Computed values

Within r2SCAN+rVV10, a Wulff-shaped particle of zinc blende (F-43m) GaN (with water at a chemical potential of -1.0 eV from a free molecule's energy at 0 K, from bulk and surface energies alone) (remark: this method missed its lab check) is found to have an equivalent sphere diameter below which it is more stable than the wurtzite (P63mc) phase (at that phase's density) of 4.6 nm.

Within HSE06 on r2SCAN+rVV10 geometries, a slab model of the orthorhombic Pca21 HfO₂ (111) surface (free-standing, 3 cation layers) (polar axis [001], F-substituted surfaces, 4 O per 45 Å² on each face exchanged for 2 F apiece) (remark: not checked against measurements; it may have no barrier to the lower form; only metastable; the k-mesh can miss a band edge) is found to have an electron affinity (from the bulk band edge, polarization's positive face) of 4.10 eV and an electron affinity (from the bulk band edge, polarization's negative face) of 4.81 eV.